Compound  Space group  Case  Functional  Remark  Result
CuSbSnS4  Imma  substitutional Pb on the Sn site, 1 in 4  r2SCAN-L  -  near-Fermi-level density of states (DOS, window half-width ≈ 0.4 eV) 0.325 states/eV per atom
Ni5GeAs2  Immm  (001)-oriented surface, 11.2 Å film  HSE  doubtful: it includes the strain energy of another functional's geometry  γ_surf 1.22 J/m²
CsRbNp2Cu2S6  Amm2  -  MACE-MPA-0 (machine-learned potential)  -  incompressibility 29 GPa
Sc3AsS2  P-3m1  substitutional Sb on the As site, 1 in 4  r2SCAN+SOC  -  near-Fermi-level density of states (DOS, window half-width ≈ 0.4 eV) 0.442 states/eV per atom
Ta2MoWS8  Pmm2  -  optPBE-vdW  -  formation energy -1.07 eV/atom
Sc4PS4  I4/m  -  MACE-MPA-0 (machine-learned potential)  without LO-TO splitting  highest Γ-point phonon frequency 340 cm-1
Mg3ZnN  Pm-3m  -  PET-MAD-S 1.6 (machine-learned potential)  -  atomic volume 15.2 Å3/atom
KRuOCl4  C2/m  -  OFR2  -  total magnetic moment per atom 0.14 μB/atom